Computed values

crystal, symmetry, system, theory, remark, result
CaGe, Cmcm, "r2SCAN structure, axes c < a < b", r2SCAN + spin-orbit coupling + Boltzmann transport with a constant mean free path, the same calculation in r2SCAN missed its lab check; the mean Hall coefficient's sign depends on the scattering that is assumed; so anisotropic that a polycrystal's value can lie far from the mean, "ordinary Hall coefficient R0 at 295 K in a weak field parallel to a (negative for electron-like carriers) -11.9 ×10⁻¹⁰ m³/C; ordinary RH at 295 K (H ∥ b, low-field limit, negative if electron-like) 5.54 ×10⁻¹⁰ m³/C; low-field ordinary Hall coeff. (295 K, B ∥ c, n-type negative) -3.19 ×10⁻¹⁰ m³/C; orientationally averaged weak-field ordinary Hall coefficient at 295 K -3.20 ×10⁻¹⁰ m³/C"
"vacancy-compensated Ba-doped Pca2₁ Hf0.5Zr0.5O2, Ba on 3.12% of cation sites and vacancies on 1.56% of O sites", -, "(001) film at +2% biaxial strain, one quasi-random Zr16Hf15BaO63 cell, single domain, axis 1 the long one and 3 along the polarization as counted from fluorite", DFT (PBEsol), not checked against measurements, piezoelectric constant e33 -2.06 C/m²; piezoelectric constant e31 -2.97 C/m²; piezoelectric constant e32 -2.12 C/m²; piezoelectric constant e15 -0.61 C/m²; piezoelectric constant e24 0.43 C/m²